TlLiF$_4$ (I4$_1$/a, No. 88); r2SCAN meta-GGA; density 6.75 g/cc; energy above the lowest-energy combination of other phases -35 meV per atom; cohesive energy E$_c$ 3.63 eV atom⁻¹